Computed values

gaseous PH(NHMe)2 (name: bis(methylamino)phosphine) was studied in binary-encounter-Bethe (BEB) theory on Hartree-Fock orbitals with an ωB97M-V threshold (remark: this method missed its lab check), where its peak electron-impact total ionization cross section (TICS) equals 14.1 Å².
Within r2SCAN meta-GGA, Ge on Al's site next to Zn on Al's site in wurtzite AlN (P63mc) (in its lowest form at each charge) (remark: not checked against measurements) is found to have a minimum principal component of the elastic dipole tensor for q = 0 (positive = expansive) of 4.6 eV, a median of the three elastic dipole tensor eigenvalues for the defect with charge 0 (positive when the crystal tends to expand) of 5.1 eV and a largest principal value of the elastic dipole tensor in charge state 0 (positive for lattice expansion) of 6.3 eV.
Within r²SCAN+rVV10, hexagonal Al₀.₆₇Sc₀.₃₃N (layered, basal planes fixed flat) with site occupancies of 2.08% Zn (cation) and 2.08% O (anion) (fully relaxed, single Al₃₁Sc₁₆ZnN₄₇O SQS) (remark: not checked against measurements) is found to have a lattice constant a of 3.427 Å and a c-axis lattice constant of 4.296 Å.
A surface Hf atom (bonded to 6 O, and to O of the adsorbate; 1.2 Å below the adsorbate-free surface's top heavy atom) beside adsorbed atomic O on pristine monoclinic HfO₂(001) (at a coverage of 0.95/nm²) was studied in HSE06 ΔSCF on r²SCAN+rVV10 geometries (remark: its lab check passed, but had no case like this; the surface is metastable, as it has a lower form; its calibration, in a metal, may not carry over; less sure for a transition metal in a compound), where its Hf 4f7/2 binding energy (referenced to the vacuum level of the adsorbate-free surface, calibrated to one measured line) equals 22.08 eV.
Hg on Al's site in α-Al2O3 (R-3c) (net spin 2 μB at charge +1 and 1 μB at charge 0) was studied in HISS (remark: such values missed their lab check), where its Franck–Condon relaxation energy in charge state +1 after a vertical transition from charge state 0 equals 1.07 eV, its Huang–Rhys S of the final charge state +1 after a vertical transition at the geometry of charge state 0 equals 22, its effective phonon energy ħΩ in charge state +1, along the +1/0 configuration coordinate equals 38 meV, its Franck–Condon relaxation energy in charge state 0 after a vertical transition from charge state +1 equals 1.17 eV, its Huang–Rhys S of the final charge state 0 after a vertical transition at the geometry of charge state +1 equals 24 and its effective phonon energy ħΩ in charge state 0, along the +1/0 configuration coordinate equals 38 meV.
Within harmonic transition-state theory on RPBE//rev-vdW-DF2, the reaction IrCp(CO)2* → Ir(cyclo[CCHCHCHCH])(CO)2* + H* on Ir(111) precovered with 5.6 NH per nm² (supercell area of 1.61 nm²) (remark: the layer has a lower arrangement that the search missed; counts from the reactant's rearranged layer; the top may be too high, as its layer is in a higher form than the reactant's; the search may have missed a lower arrangement of the layer; may be too fast, as any rise to the separated fragments isn't counted) is found to have a base-10 logarithm of the reaction probability per incident gas molecule at 300 °C, if not blocked by the layer of -16.2.
Within r²SCAN+rVV10, a surface Ti atom (bonded to 5 O, and to F of the adsorbate; 2.4 Å below the adsorbate-free surface's top heavy atom) beside reacted F2 (split into 2 × F (on Ti)) on chlorinated rutile TiO2(110), with 2.6 terminal Cl and 2.6 bridging Cl per nm² (at a coverage of 0.87/nm²) (remark: other products may be lower) is found to have a shortest Ti-O bond distance of 1.77 Å, a longest Ti-O bond distance of 2.13 Å and a Ti–F bond length to the adsorbate of 1.94 Å.
The reaction Hf* + 4 F* + 4 CH3OH(g) → Hf vacancy + Hf(OCH3)4(g) + 4 HF(g) at a top Hf atom (originally bonded to 6 F) on amorphous HfF4 (1.39 nm² cell) was studied in RPBE//r²SCAN+rVV10 (remark: r2SCAN+rVV10 missed its lab check on which materials etch; one site of one small amorphous model), where its energy of the overall reaction per atom removed equals 2.81 eV.
An ordered monolayer of the sulfonic acid C4H10O3S (R-SO3H → RSO3* + H*, R = butyl, H* on a surface anion) on bare hexagonal La2O3(0001) (2.99 molecules per nm², 2 per cell) was studied in optB88-vdW on rev-vdW-DF2 geometries (remark: not checked against measurements; includes a rearrangement of the surface), where its grafting energy per molecule from the vapour onto the ungrafted surface (favourable when negative) equals -3.08 eV.
Within DFT (PBEsol), Pca2₁ HfO₂ with 6.25% Eu on cation sites, compensated by vacancies on 1.56% of O sites (stress-free, single Hf₃₀Eu₂O₆₃ special quasirandom structure, lowest-barrier path found without constraints for polarization reversal in 32 formula units) (remark: not checked against measurements) is found to have a polarisation switching barrier of 48.7 meV per formula unit.
Fe on Ge's site in rutile GeO2 (P42/mnm) (charge 0, spin 1, about D2h symmetry) was studied in HSE06 hybrid DFT, where its total spin population on the Fe atoms equals 1.94 electrons, its total spin population on the Ge atoms equals 0.00 electrons and its total spin population on the O atoms equals 0.06 electrons.
Bi on Hf's site in HfZrO4 (P21) (an ordered alloy, in the growth that favours it most, with chemical potentials relative to the elements of -1.56 eV for Bi and -9.21 eV for Hf) was studied in r²SCAN with HSE06 band edges (remark: not checked against measurements), where its formation energy (charge +1, Fermi level at VBM) equals -0.56 eV, its formation energy (charge 0, Fermi level at VBM) equals 1.41 eV, its formation energy (charge -1, Fermi level at VBM) equals 3.33 eV and its defect formation energy at mid-gap equals 0.47 eV.
The reaction Si3H8(g) → SiH(SiH3)2* + H* (dissociative adsorption; SiH(SiH3)2 goes to the Ge atom and H to the Sn atom) at the two atoms of one dimer (bare Ge and bare Sn) on otherwise H-covered Ge(001)-2×1 (2.56 nm² cell) was studied in HSE06-D3(BJ)//r²SCAN+rVV10 with a ωB97M-V cluster correction (remark: r2SCAN+rVV10 missed its lab check on barriers; a lower path may exist), where its energy barrier measured from the adsorbed state equals 1.24 eV, its transition state energy with respect to the isolated reactants equals 0.47 eV, its reverse activation energy equals 2.39 eV and its overall energy barrier (largest rise from any state to a later one) equals 1.24 eV.
Within HSE06 on r²SCAN geometries, an O atom (bonded to 2 Ga and 2 Zn; to 2 Ga and 1 Zn without the defect; 3.68 Å from the defect) at an O vacancy holding one H (charge -1; as H on metal; the missing O was bonded to 1 Ga and 3 Zn; nearest metals Ga at 1.6 Å, Zn at 1.8 Å, Zn at 2.1 Å, Zn at 2.7 Å and Ga at 3.2 Å) in amorphous Ga-Zn oxide (Ga:Zn = 1:5) (remark: such values missed their lab check; a learned potential made the glass; metals trap two of the electrons, and in HSE06 such forms are almost never as stable as charge +1) is found to have a nuclear quadrupole coupling constant C_Q of ¹⁷O of -4.04 MHz.
a single Pb adatom on Pd(100) was studied in RPBE (remark: the same calculation in r2SCAN+rVV10 missed its lab check on metal adatoms; the slab's magnetism may be an artefact), where its adatom binding energy relative to the free atom (negative = bound) equals -4.179 eV.
Within r²SCAN molecular dynamics, one impact of a neutral 25 eV Xe atom on clean W(110) (normally incident on a substrate at 0 K, aimed 0.1 Å off the outermost tungsten atom, along a line 0.10 Å from top-layer tungsten and 1.48 Å from tungsten 2.1 Å beneath the top, depths from the outermost substrate atom, negative on the vacuum side) (remark: one trajectory, not a mean) is found to have a projectile kinetic energy E_k at time 1.3 fs of 25.05 eV, a projectile kinetic energy E_k at time 11.6 fs of 25.07 eV, a projectile kinetic energy E_k at time 22.3 fs of 25.05 eV, a projectile kinetic energy E_k at time 33 fs of 24.64 eV, a projectile kinetic energy E_k at time 44.1 fs of 19.53 eV and a projectile kinetic energy E_k at time 54.9 fs of 2.66 eV.
Within r2SCAN meta-GGA, Ti migration by the interstitial mechanism in NiSi2 (Fm-3m) (remark: not checked against measurements; a lower path may be missing) is found to have a migration barrier in all three dimensions of 4.97 eV and a formation energy of the highest transition state for Ti migration, referenced to bulk Ti of 4.57 eV.
the reaction RuHF4* + H* → RuF4* + H2* on Ru(0001) was studied in r²SCAN+rVV10//rev-vdW-DF2 (remark: the same calculation in rev-vdW-DF2 missed its lab check; the saddle has no imaginary mode on a rigid slab), where its activation energy E_a (reference: reactants adsorbed separately) equals 1.04 eV.
the decomposition of adsorbed SiHCl₃ to adsorbed SiHCl₂ and adsorbed Cl on silicon-terminated Mo₃Si(110) with 8.9 preadsorbed silicon atoms per square nanometer (supercell area of 1.35 nm²) was studied in harmonic transition-state theory on rev-vdW-DF2 (remark: this method missed its lab check on clean surfaces' barriers), where its base-10 logarithm of the forward reaction rate constant in s⁻¹ at 200 °C equals 4.8, its base-10 logarithm of the forward reaction rate constant in s⁻¹ at 300 °C equals 6.1, its base-10 logarithm of the forward reaction rate constant in s⁻¹ at 400 °C equals 6.9, its log10 of the reverse reaction rate per site in s⁻¹ at unit coverages and 300 °C equals -1.0 and its log10 of the reactive sticking probability at 300 °C equals -6.1.
the aqueous equilibrium [Pt(OH)4(H2O)2] + C2H8N2 ⇌ [Pt(C2H8N2)(OH)4] + 2 H2O (ligand, in any protonation state: ethylenediamine) was studied in PBE0-D3(BJ)/SMD//B3LYP-D4 with no outer waters (remark: not checked against measurements, and ωB97M-V/SMD's mean absolute error on binding constants is 9.3 log units), where its log K at 25 °C equals 30.8.
Within r²SCAN+rVV10, a 6-atom Cu cluster on Si(100)-(2×1):Cl with one Cl on each dimer atom (energetically preferred 3D or upright adsorption geometry) (remark: an atom lies within the surface) is found to have a cluster net charge from Bader analysis of 0.26 e and an adhesion energy from a single-point free-cluster reference at the supported geometry (positive if bound) of 6.88 eV.
Within HSE06 on r²SCAN geometries, P-4m2 GaAlAs₂ doped with 1.4×10²¹ cm⁻³ Zn (12.5% of the Ga sites) (neutral dopants arranged periodically in an ordered alloy, fixed undoped r2SCAN cell, without spin-orbit interaction) (remark: not checked against measurements) is found to have an E_V − E_F of 0.273 eV and an E_CBM − E_F of 2.126 eV.
Within r2SCAN meta-GGA, a hydrogen–titanium defect pair (Hᵢ–Ti_Si) in β-silicon nitride (ground-state configuration in each charge state) (remark: the supercell may bias an open shell's anisotropy; not checked against measurements) is found to have a minimum principal component of the elastic dipole tensor for q = 0 (positive = expansive) of 8.3 eV, a median of the three elastic dipole tensor eigenvalues for the defect with charge 0 (positive when the crystal tends to expand) of 20.0 eV and a largest principal value of the elastic dipole tensor in charge state 0 (positive for lattice expansion) of 21.3 eV.
Within r2SCAN meta-GGA, an O atom (bonded to 1 In, 2 Ga and 1 Zn; 3.07 Å from the defect) at an O vacancy holding one H (charge -1; as H on metal; the missing O was bonded to 3 Ga; nearest metals Ga at 1.7 Å, Ga at 2.0 Å, Ga at 2.2 Å, Ga at 3.0 Å and Zn at 3.3 Å) in a-InGaZnO₄ obtained at a quenching rate of 3 K ps⁻¹ (remark: not checked against measurements; a learned potential made the glass; metals trap two of the electrons, and in HSE06 such forms are almost never as stable as charge +1; without the cell's charged background, about 0.2 eV higher per unit of positive charge; with the core hole its sign may differ) is found to have an O 1s XPS binding energy shift (initial-state approximation) referenced to the mean of all O sites in the defect-free film of 0.28 eV and an O 1s binding energy shift in the initial-state approximation, relative to the same atom without the defect of -0.11 eV.
Within rev-vdW-DF2, S-site Si in free-standing GaS single layer (remark: such values missed their lab check) is found to have an acceptor ionization energy (−/0) of 1.75 eV, a (−/0) defect level below the bottom of the conduction band of 0.67 eV, a vacuum-referenced (0/-1) charge transition level of -4.69 eV, a (2−/−) defect level above the top of the valence band of 2.55 eV, a (2−/−) defect level below the bottom of the conduction band of -0.12 eV and a vacuum-referenced (-1/-2) charge transition level of -3.89 eV.
initially bare Rh(111), after adsorbing 12.1 Cl per nm² (0.75 nm² cell) was studied in r²SCAN+rVV10 (remark: a rebuilt layer, which a real surface needn't reach; r2SCAN+rVV10's magnetism here may be an artefact), where its average Bader atomic charge before the modification, for lifted surface Rh bonded to 5 of the added Cl equals -0.05 e and its final mean Bader charge on lifted surface Rh with 5 bonds to added Cl equals 1.00 e.
Within r²SCAN+rVV10, antipolar orthorhombic (Pbca) HfO₂ doped with 6.25 cat.% Sn (coherent with the (111) plane of the polar phase at -2% biaxial strain, in its own most stable orientation, one SQS supercell (Hf₃₀Sn₂O₆₄)) (remark: not checked against measurements) is found to have an energy relative to the polar o-phase (Pca2_1) film of -28.0 meV per formula unit.
Within rev-vdW-DF2, Ni(CH3CH(CH3)NC(CH3)NC(CH3)CH3)(iPr-amd) adsorbed on Al-terminated NiAl(100) (iPr-amd: N,N'-diisopropylacetamidinate) is found to have a net Bader charge of the adsorbate of -3.43 e, a work function shift on adsorption at 1 adsorbate per 1.49 nm² of -1.18 eV and an upper end of the adsorbate's harmonic vibrational spectrum of 3075 cm-1.
Within r²SCAN+rVV10, isolated Ga atom on substrate-free 1H-WS₂ single layer with a same-side S vacancy pair on nearest-neighbour sites of the upper face (adsorption site on approach from below) (remark: this method missed its lab check) is found to have a height above the mid-plane of the sheet of -3.47 Å.
one carbon atom introduced into the amorphous Ta₅₀N₃₂O₁₈ structure (avg. over cells, w/o ZPE) was studied in r2SCAN meta-GGA (remark: not checked against measurements; a cell of the glass isn't fully settled; the settled glass's own saddles weren't calculated, which makes the barrier unsure; leaves out a cell with no converged saddle; for H in metallic glasses such barriers are mostly above the measured ones; a learned potential made the glass), where its permeation activation energy per atom relative to diamond equals 2.34 eV.
Within rev-vdW-DF2, atomic N adsorbed on Al-terminated Ni2Al3(10-11) is found to have a d(N_ads–Al_surf), shortest of 1.92 Å.
Within DFT (PBEsol), Te diffusion along the coincidence interface of Rh(111) with Al-terminated α-Al₂O₃(0001) (3:1 supercell match, relative rotation 30°, with the strain (-2.2% and -2.2%) applied to Al₂O₃) (remark: the same calculation in r2SCAN missed its lab check; an idealized interface; the cell's two interfaces act on each other across the thin layer) is found to have an energy difference between substitutional Te and the most stable state of Te there of 0.41 eV and an energy of the Te–vacancy pair on the Rh lattice sites above the Te ground-state configuration there of 0.00 eV.